Calculated properties

Compound  Space group  System  Theory  Remark  Hf-177 isotropic HFCC [MHz]  Dipolar ¹⁷⁷Hf hyperfine coupling constant T (A∥ = a_iso + 2T) [MHz]
o-HfO2  Pca21  oxygen divacancy (V_O–V_O), charge -1, spin 1/2, on the O site with 4 Hf at a mean 2.18 Å and the O site with 4 Hf at a mean 2.18 Å, about C1 symmetry, nucleus: Hf with 7 O at 2.03 to 2.26 Å, 3.48 Å from the atom with the most spin  HSE06  hardly checked against measurements for such a metal; this charge is never the stable one; the electron may be partly the host's own; the orbital term is left out, and may be large; the isotropic part lacks core polarization  12.1  -0.41